DFT results

Calculations on Sn6SiO8 (F-43m) with r²SCAN yield an electric field gradient V$_{zz}$ at Sn of -30.5 ×10²¹ V/m², an EFG asymmetry parameter η at the Sn site of 0.75 and an electric field gradient V$_{zz}$ at Si of 0.00 ×10²¹ V/m². With r²SCAN, we obtain for ordered Mg$_{2}$In$_{0.5}$Ga$_{0.5}$ (P4/mmm, No. 123) an electric field gradient V$_{zz}$ at Mg of 0.41 ×10²¹ V/m², an EFG asymmetry parameter η at the Mg site of 0.99, an unsigned quadrupole coupling constant (QCC) of Mg of 1.97 MHz, a position of the highest-frequency peak in the magnesium NQR spectrum of 0.523 MHz, an electric field gradient V$_{zz}$ at In of -7.65 ×10²¹ V/m² and an EFG asymmetry parameter η at the In site of 0.00. With r²SCAN, we obtain for K2CeCu2S4 (potassium cerium copper sulfide) (C2/m) an electric field gradient V$_{zz}$ at K of -0.94 ×10²¹ V/m², an EFG asymmetry parameter η at the K site of 0.27, an unsigned quadrupole coupling constant (QCC) of K of 1.37 MHz, a position of the highest-frequency peak in the potassium NQR spectrum of 0.694 MHz, an electric field gradient V$_{zz}$ at Cu of -1.11 ×10²¹ V/m² and an EFG asymmetry parameter η at the Cu site of 0.89. Calculations on Sc$_{2}$Mo$_{4}$Ni$_{3}$C$_{3}$ (C2/c, No. 15) with r²SCAN yield an electric field gradient V$_{zz}$ at Sc of 2.70 ×10²¹ V/m², an EFG asymmetry parameter η at the Sc site of 0.46, an unsigned quadrupole coupling constant (QCC) of Sc of 14.4 MHz and a position of the highest-frequency peak in the scandium NQR spectrum of 3.01 MHz. Calculations on IrSb$_{2}$ (Pnnm, No. 58) with r²SCAN yield an electric field gradient V$_{zz}$ at Sb of -18.1 ×10²¹ V/m², an EFG asymmetry parameter η at the Sb site of 0.33, an unsigned quadrupole coupling constant (QCC) of Sb of 238 MHz and a position of the highest-frequency peak in the antimony NQR spectrum of 69.9 MHz. Calculations on CaYAgTeSe2 (Cmcm) with r2SCAN+rVV10 yield an electric field gradient V$_{zz}$ at Y of 4.32 ×10²¹ V/m², an EFG asymmetry parameter η at the Y site of 0.06, an electric field gradient V$_{zz}$ at Te of 12.7 ×10²¹ V/m², an EFG asymmetry parameter η at the Te site of 0.56, an electric field gradient V$_{zz}$ at Se of 10.5 ×10²¹ V/m² and an EFG asymmetry parameter η at the Se site of 0.28. With r2SCAN+rVV10, we obtain for C$_{7}$H$_{9}$BO$_{3}$ (P2$_{1}$/c, No. 14) an electric field gradient V$_{zz}$ at B of 3.06 ×10²¹ V/m², an EFG asymmetry parameter η at the B site of 0.47, an unsigned quadrupole coupling constant (QCC) of B of 3.00 MHz and a position of the highest-frequency peak in the boron NQR spectrum of 1.55 MHz. With r²SCAN, we obtain for La4TiO4Se4 (C2/m) an electric field gradient V$_{zz}$ at Ti of -14.2 ×10²¹ V/m², an EFG asymmetry parameter η at the Ti site of 0.00, an unsigned quadrupole coupling constant (QCC) of Ti of 84.6 MHz and a position of the highest-frequency peak in the titanium NQR spectrum of 18.1 MHz. With r²SCAN, we obtain for LaBiSnO$_{6}$ (P-31c, No. 163) an electric field gradient V$_{zz}$ at La of -5.24 ×10²¹ V/m², an EFG asymmetry parameter η at the La site of 0.00, an unsigned quadrupole coupling constant (QCC) of La of 26.1 MHz, a position of the highest-frequency peak in the lanthanum NQR spectrum of 5.59 MHz, an electric field gradient V$_{zz}$ at Bi of 11.2 ×10²¹ V/m² and an EFG asymmetry parameter η at the Bi site of 0.00. Calculations on KHICl (Pm, No. 6) with r2SCAN+rVV10 yield an electric field gradient V$_{zz}$ at Cl of 24.4 ×10²¹ V/m², an EFG asymmetry parameter η at the Cl site of 0.08, an unsigned quadrupole coupling constant (QCC) of Cl of 48.3 MHz and a position of the highest-frequency peak in the chlorine NQR spectrum of 24.2 MHz. With r²SCAN, we obtain for LaPd$_{2}$Si (Cmcm, No. 63) an electric field gradient V$_{zz}$ at La of -4.31 ×10²¹ V/m², an EFG asymmetry parameter η at the La site of 0.47, an unsigned quadrupole coupling constant (QCC) of La of 21.5 MHz, a position of the highest-frequency peak in the lanthanum NQR spectrum of 4.49 MHz, an electric field gradient V$_{zz}$ at Si of -0.33 ×10²¹ V/m² and an EFG asymmetry parameter η at the Si site of 0.94. Calculations on Ba$_{4}$N$_{2}$F (R-3m, No. 166) with r2SCAN+rVV10 yield an electric field gradient V$_{zz}$ at N of 0.37 ×10²¹ V/m², an EFG asymmetry parameter η at the N site of 0.00, an unsigned quadrupole coupling constant (QCC) of N of 0.184 MHz, a position of the highest-frequency peak in the nitrogen NQR spectrum of 0.138 MHz, an electric field gradient V$_{zz}$ at F of -0.42 ×10²¹ V/m² and an EFG asymmetry parameter η at the F site of 0.00. Calculations on PuRh$_{2}$Si$_{2}$ (I4/mmm, No. 139) with r²SCAN yield an electric field gradient V$_{zz}$ at Rh of -1.30 ×10²¹ V/m², an EFG asymmetry parameter η at the Rh site of 0.00, an electric field gradient V$_{zz}$ at Si of 1.10 ×10²¹ V/m² and an EFG asymmetry parameter η at the Si site of 0.00. Calculations on Ti$_{3}$Se$_{2}$ (I4/mmm, No. 139) with r2SCAN+rVV10 yield an electric field gradient V$_{zz}$ at Se of 3.41 ×10²¹ V/m² and an EFG asymmetry parameter η at the Se site of 0.00. With r²SCAN, we obtain for TiCoAl (P6$_{3}$/mmc, No. 194) an electric field gradient V$_{zz}$ at Ti of 0.81 ×10²¹ V/m², an EFG asymmetry parameter η at the Ti site of 0.00, an unsigned quadrupole coupling constant (QCC) of Ti of 4.83 MHz, a position of the highest-frequency peak in the titanium NQR spectrum of 1.03 MHz, an electric field gradient V$_{zz}$ at Co of 1.06 ×10²¹ V/m² and an EFG asymmetry parameter η at the Co site of 0.00. Calculations on K$_{2}$AgP (Cmcm, No. 63) with r2SCAN+rVV10 yield an electric field gradient V$_{zz}$ at P of -2.58 ×10²¹ V/m² and an EFG asymmetry parameter η at the P site of 0.51. Calculations on ThVB$_{4}$ (Cmmm, No. 65) with r²SCAN yield an electric field gradient V$_{zz}$ at Th of 11.1 ×10²¹ V/m², an EFG asymmetry parameter η at the Th site of 0.50, an unsigned quadrupole coupling constant (QCC) of Th of 834 MHz, a position of the highest-frequency peak in the thorium NQR spectrum of 239 MHz, an electric field gradient V$_{zz}$ at V of -1.56 ×10²¹ V/m² and an EFG asymmetry parameter η at the V site of 0.10. Calculations on TlInHfBr$_{6}$ (P-31c, No. 163) with r2SCAN+rVV10 yield an electric field gradient V$_{zz}$ at Hf of 0.73 ×10²¹ V/m², an EFG asymmetry parameter η at the Hf site of 0.00, an unsigned quadrupole coupling constant (QCC) of Hf of 59.7 MHz, a position of the highest-frequency peak in the hafnium NQR spectrum of 12.8 MHz, an electric field gradient V$_{zz}$ at Br of 13.9 ×10²¹ V/m² and an EFG asymmetry parameter η at the Br site of 0.79. Calculations on BaRuSi (P4/nmm, No. 129) with r²SCAN yield an electric field gradient V$_{zz}$ at Ba of -6.32 ×10²¹ V/m², an EFG asymmetry parameter η at the Ba site of 0.00, an unsigned quadrupole coupling constant (QCC) of Ba of 36.1 MHz, a position of the highest-frequency peak in the barium NQR spectrum of 18.0 MHz, an electric field gradient V$_{zz}$ at Ru of 9.84 ×10²¹ V/m² and an EFG asymmetry parameter η at the Ru site of 0.00. With r²SCAN, we obtain for La$_{8}$CoRh$_{2}$Cu (P2/m, No. 10) an electric field gradient V$_{zz}$ at Cu of 5.21 ×10²¹ V/m², an EFG asymmetry parameter η at the Cu site of 0.95, an unsigned quadrupole coupling constant (QCC) of Cu of 27.7 MHz and a position of the highest-frequency peak in the copper NQR spectrum of 15.8 MHz. Calculations on spinel MnCr$_{2}$S$_{4}$ with r²SCAN yield an electric field gradient V$_{zz}$ at Mn of 0.00 ×10²¹ V/m², an electric field gradient V$_{zz}$ at Cr of -0.96 ×10²¹ V/m², an EFG asymmetry parameter η at the Cr site of 0.00, an unsigned quadrupole coupling constant (QCC) of Cr of 3.50 MHz, a position of the highest-frequency peak in the chromium NQR spectrum of 1.75 MHz and an electric field gradient V$_{zz}$ at S of 0.55 ×10²¹ V/m². Calculations on PS$_{2}$F (Pnna, No. 52) with r2SCAN+rVV10 yield an electric field gradient V$_{zz}$ at P of -4.59 ×10²¹ V/m², an EFG asymmetry parameter η at the P site of 0.83, an electric field gradient V$_{zz}$ at S of 17.4 ×10²¹ V/m², an EFG asymmetry parameter η at the S site of 0.91, an unsigned quadrupole coupling constant (QCC) of S of 29.3 MHz and a position of the highest-frequency peak in the sulfur NQR spectrum of 16.5 MHz. With r²SCAN, we obtain for Sr$_{2}$Ni$_{5}$Cu$_{12}$ (R-3m, No. 166) an electric field gradient V$_{zz}$ at Sr of 1.16 ×10²¹ V/m², an EFG asymmetry parameter η at the Sr site of 0.00, an unsigned quadrupole coupling constant (QCC) of Sr of 8.58 MHz and a position of the highest-frequency peak in the strontium NQR spectrum of 1.43 MHz. With r²SCAN, we obtain for BaAg(SO$_{4}$)$_{2}$ (C2/m, No. 12) an electric field gradient V$_{zz}$ at S of -2.78 ×10²¹ V/m², an EFG asymmetry parameter η at the S site of 0.27, an unsigned quadrupole coupling constant (QCC) of S of 4.67 MHz and a position of the highest-frequency peak in the sulfur NQR spectrum of 2.36 MHz. Calculations on Ba$_{3}$Fe$_{2}$AlO$_{9}$ (P-3m1, No. 164) with r2SCAN+U yield an electric field gradient V$_{zz}$ at Fe of 0.31 ×10²¹ V/m², an EFG asymmetry parameter η at the Fe site of 0.00 and an electric field gradient V$_{zz}$ at Al of 0.03 ×10²¹ V/m². With r²SCAN, we obtain for NiPt$_{2}$ (Pnma, No. 62) an electric field gradient V$_{zz}$ at Ni of -1.84 ×10²¹ V/m², an EFG asymmetry parameter η at the Ni site of 0.06, an unsigned quadrupole coupling constant (QCC) of Ni of 7.20 MHz and a position of the highest-frequency peak in the nickel NQR spectrum of 3.60 MHz. Calculations on Co4Ni7Rh (P-1) with r²SCAN yield an electric field gradient V$_{zz}$ at Rh of -1.12 ×10²¹ V/m² and an EFG asymmetry parameter η at the Rh site of 0.41. With r2SCAN+U+rVV10, we obtain for Cs2WBr4F2 (C2/m) an electric field gradient V$_{zz}$ at Br of 28.5 ×10²¹ V/m², an EFG asymmetry parameter η at the Br site of 0.07, an unsigned quadrupole coupling constant (QCC) of Br of 213 MHz, a position of the highest-frequency peak in the bromine NQR spectrum of 107 MHz, an electric field gradient V$_{zz}$ at F of 7.42 ×10²¹ V/m² and an EFG asymmetry parameter η at the F site of 0.83. With r²SCAN, we obtain for BaIn(BO$_{3}$)F$_{2}$ (P6$_{3}$/m, No. 176) an electric field gradient V$_{zz}$ at Ba of -3.84 ×10²¹ V/m², an EFG asymmetry parameter η at the Ba site of 0.00, an unsigned quadrupole coupling constant (QCC) of Ba of 21.9 MHz, a position of the highest-frequency peak in the barium NQR spectrum of 11.0 MHz, an electric field gradient V$_{zz}$ at In of 5.12 ×10²¹ V/m² and an EFG asymmetry parameter η at the In site of 0.00. Calculations on Hf$_{4}$FeCo (I422, No. 97) with r²SCAN yield an electric field gradient V$_{zz}$ at Hf of 21.6 ×10²¹ V/m², an EFG asymmetry parameter η at the Hf site of 0.76, an unsigned quadrupole coupling constant (QCC) of Hf of 1757 MHz, a position of the highest-frequency peak in the hafnium NQR spectrum of 353 MHz, an electric field gradient V$_{zz}$ at Fe of -4.21 ×10²¹ V/m² and an EFG asymmetry parameter η at the Fe site of 0.09. Calculations on V$_{3}$SnN (Cmcm, No. 63) with r²SCAN yield an electric field gradient V$_{zz}$ at Sn of 19.0 ×10²¹ V/m², an EFG asymmetry parameter η at the Sn site of 0.22, an electric field gradient V$_{zz}$ at N of -0.62 ×10²¹ V/m², an EFG asymmetry parameter η at the N site of 0.18, an unsigned quadrupole coupling constant (QCC) of N of 0.304 MHz and a position of the highest-frequency peak in the nitrogen NQR spectrum of 0.242 MHz. Calculations on GdFe$_{2}$B$_{2}$ (I4/mmm, No. 139) with r²SCAN yield an electric field gradient V$_{zz}$ at Gd of -17.0 ×10²¹ V/m², an EFG asymmetry parameter η at the Gd site of 0.00, an unsigned quadrupole coupling constant (QCC) of Gd of 523 MHz, a position of the highest-frequency peak in the gadolinium NQR spectrum of 261 MHz, an electric field gradient V$_{zz}$ at Fe of 0.34 ×10²¹ V/m² and an EFG asymmetry parameter η at the Fe site of 0.00.